{"formula": "MgFeSn2O6", "sg": "R3", "case": "neutral Sn vacancy (site 1 of 2), 40-atom cell, from the pure elements", "xc": "PBEsol", "formation energy [eV]": 1.47}